Computed values

Within HSE06@PBE, the β-gallium sesquioxide(100) surface (space group C2/m) (film 11.9 angstroms in thickness) is found to have a calculated band gap of 3.95 eV. Measurements on bulk Ga2O3 (β, C2/m) find an optical gap of 4.7 eV (single crystal, (100) face, UV transmission).

the hafnium titanate(001) surface (space group P2₁) (film 10.1 angstroms in thickness) was studied in DFT-PBE, where its CBM depth below vacuum equals 1.78 eV.

Within r2SCAN+D3(BJ)-ATM, a Cd atom occupying an Al lattice site (site 2 of 4) in Al₄Se₃S (space group P3m1) (1-in-16 replacement) (remark: doubtful: the moment doesn't fit the electron count, so bands are partly filled on this k-mesh) is found to have a total magnetization of the cell of 0.778 μ_B and a max. atomic spin moment ms of 0.038 μ_B.

lead zirconate titanate 50/50 (space group P4mm) was studied in hybrid DFT (HSE06), where its calculated maximum gap around the Fermi energy equals 3.560 eV and its calculated occupied-unoccupied gap equals 3.560 eV.

The (001) surface of Na3SbS4 (space group I-43m) (17.8 Å film) was studied in DFT (r2SCAN), where its mean nearest-neighbour distance equals 2.561 Å, its height difference between the highest and lowest nuclei in the film equals 17.12 Å and its minimum distance between any two atoms equals 2.336 Å.

Within RPBE, Cl substituting for N (site 2 of 4) in Hf5ZrN6 (space group P2/m) (1 in 12) is found to have a mean density of states in a window of roughly ±0.4 eV centred on EF of 0.300 states/eV per atom.

Within AM05, a K atom occupying a Ba lattice site in cubic barium metastannate (1-in-8 replacement) (remark: doubtful: it includes the strain energy of another functional's geometry) is found to have a ΔE_sub of 4.51 eV.

F substituting for N in rock-salt TiN (space group Fm-3m) (1 in 16) was studied in DFT-PBEsol, where its cell length a equals 4.226 Å, its average distance from the dopant site to its 6 nearest neighbors equals 2.299 Å and its relative change in mean atomic volume equals 1.543 %.

the Cd₂ZnTe₃(110) surface (space group Cmc2₁) (film 4.4 angstroms in thickness) was studied in MACE-MPA-0 (machine-learned potential), where its γ_surf equals 0.14 J m⁻².

Within PBE+D3, the (110) surface of SiCO4 (space group C2221) (4.5 Å film) (remark: doubtful: it includes the strain energy of another functional's geometry) is found to have a γ_surf of 0.58 J m⁻².

Within DFT-PBE, an ultrathin sheet of ReWS₄ (space group Pm) (layer count 1) is found to have a mean density of states in a window of roughly ±0.2 eV centred on EF of 0.483 states/eV per atom.

GeBiSbTe₄ (space group R3m) was studied in HSEsol, where its calculated maximum gap around the Fermi energy equals 0.748 eV and its calculated occupied-unoccupied gap equals 0.748 eV. As measured, GeBiSbTe4 (trigonal, R-3m) has a band gap of 0.2 eV.

the TiSiC₂(112̄0) surface (space group P3m1) (film 9.7 angstroms in thickness) was studied in DFT-PBE (remark: doubtful: it includes the strain energy of another functional's geometry), where its γ_surf equals 1.91 J m⁻².

The (11-20) surface of In2Ga2AlSb5 (space group R3m) (4.5 Å film) was studied in hybrid DFT (HSE06), where its calculated minimum vertical band gap equals 1.901 eV.

Within r2SCAN+D4, Na₃LiH₄ (space group Pm3̄m) is found to have an average electron effective mass of 0.62 mₑ.

A Ga atom occupying a Zn lattice site (site 2 of 2) in Mg₅Zn₃O₈ (space group P1̄) (1-in-6 replacement) was studied in MACE-MPA-0 (machine-learned potential), where its ΔE_sub equals 0.72 eV.

InAlO₃ (space group R32) was studied in DFT (LDA), where its cell length a equals 5.152 Å and its c equals 13.48 Å.

Within DFT (LDA), a neutral missing O atom (site 3 of 3) in silicon(IV) oxide (space group C222₁) (36-atom supercell, Si-rich conditions) is found to have an E_form of 0.82 eV.

Pb₃BaHF₇ (space group Amm2) was studied in SevenNet-0 (machine-learned potential), where its incompressibility equals 54 GPa.

A Fe atom occupying a Co lattice site (site 1 of 4) in Co₂Cu (space group P3̄m1) (dopant: Fe, 12.5%) was studied in DFT (LDA), where its mean density of states in a window of roughly ±0.4 eV centred on EF equals 0.967 states/eV per atom, its spin polarization near the Fermi level equals -39.36 %, its total magnetization of the cell equals 12.93 μ_B and its max. atomic spin moment ms equals 2.210 μ_B.

the AlB2-type yttrium diboride(112̄0) surface (space group P6/mmm) (film 9.8 angstroms in thickness) was studied in DFT-PBEsol, where its mean nearest-neighbour distance equals 2.047 Å, its height difference between the highest and lowest nuclei in the film equals 8.486 Å and its minimum distance between any two atoms equals 1.642 Å.

Within PET-OMat-S (machine-learned potential), Fe₃Ni₂ (space group C2/m) is found to have a minimum optical phonon frequency ω_min at the Γ point (imaginary modes negative) of 60.95 cm^-1.

Within r2SCAN+rVV10, the TiZrCN(110) surface (space group P4/mmm) (film 11.2 angstroms in thickness) is found to have a calculated band gap of 0.00 eV.

Within DFT-PBEsol, WMoGeSi₃ (space group Amm2) (remark: doubtful) is found to have a mean density of states in a window of roughly ±0.2 eV centred on EF of 0.113 states/eV per atom.

the SnSi₃(112̄0) surface (space group P3m1) (hydrogen-terminated film, 6.1 Å thick) was studied in DFT-PBE, where its CBM depth below vacuum equals 3.15 eV.

AsPI6 (space group R3) was studied in PBE+D3(BJ) (remark: doubtful), where its ρ equals 5.112 g cm⁻³, its mean nearest-neighbour distance equals 2.755 Å, its c equals 19.85 Å, its P–neighbour distance averaged over the 3 closest atoms equals 2.712 Å and its As–neighbour distance averaged over the 3 closest atoms equals 2.798 Å.

the CaAg(001) surface (space group Cmcm) (film 13.7 angstroms in thickness) was studied in DFT-PBEsol, where its mean density of states in a window of roughly ±0.2 eV centred on EF equals 0.623 states/eV per atom.

Within MS2, a neutral Mo vacancy in A15 Mo3Si (space group Pm-3n) (32-atom cell, Mo-rich) (remark: doubtful: it includes the strain energy of another functional's geometry) is found to have an E_form of 2.38 eV.

A Bi atom occupying a Sn lattice site in La₂SnS₅ (space group Pbam) (1-in-4 replacement) was studied in DFT-PBE, where its cell length a equals 7.870 Å, its lattice constant b equals 11.46 Å, its c equals 4.091 Å, its average distance from the dopant site to its 6 nearest neighbors equals 2.782 Å and its relative change in mean atomic volume equals 1.016 %.

Within PET-OMat-S (machine-learned potential), SrLaBi (space group I4/mmm) is found to have a minimum optical phonon frequency ω_min at the Γ point (imaginary modes negative) of 49.88 cm^-1.

A sheet of Bi4S3Se3 (space group C2/m) (1 layer) was studied in PBE+D3 (remark: doubtful: it includes the strain energy of another functional's geometry), where its ΔEf equals -0.36 eV atom⁻¹.

Within DFT-PBE, Al₂SbAs (space group P4̄m2) is found to have an incompressibility of 57 GPa.